Calculated properties

W2Ti2STe7 in P3m1
functional: r2SCAN+rVV10
D(E) averaged from about 0.4 eV below to about 0.4 eV above E_F: 0.328 states/eV per atom

Ti2Si2O7 in C2/m
functional: PBEsol+SOC
D(E) averaged from about 0.4 eV below to about 0.4 eV above E_F: 0.472 states/eV per atom
maximum atom-resolved spin moment: 0.854 μ_B
largest absolute orbital contribution to an atom's magnetic moment: 0.014 μ_B

SrCaIr2In8 in Pmm2
functional: optB88-vdW
D(E) averaged from about 0.4 eV below to about 0.4 eV above E_F: 0.292 states/eV per atom

CrMnSb2O8 in Cmmm
functional: DFT-PBEsol
D(E) averaged from about 0.4 eV below to about 0.4 eV above E_F: 0.250 states/eV per atom
spin polarization P close to the Fermi level: 49.77 %
maximum atom-resolved spin moment: 3.340 μ_B

In6N3As2Sb in Cm
functional: optB88-vdW
D(E) averaged from about 0.4 eV below to about 0.4 eV above E_F: 0.104 states/eV per atom

Tl3Ga5C6 in Pm
functional: mTASK
D(E) averaged from about 0.4 eV below to about 0.4 eV above E_F: 0.129 states/eV per atom

ZrMnPt2 in I-4m2, spins 120° spiral
functional: DFT (LDA)
D(E) averaged from about 0.4 eV below to about 0.4 eV above E_F: 0.674 states/eV per atom
maximum atom-resolved spin moment: 3.111 μ_B
energy relative to the ferromagnetically initialized state: 77.36 meV per Mn atom

La3CeCu2O8 in Amm2, at 6 GPa
functional: BEEF-vdW
remark: doubtful: the average over energy may be far from the value at the Fermi level itself, and can even change the other way
D(E) averaged from about 0.4 eV below to about 0.4 eV above E_F: 0.779 states/eV per atom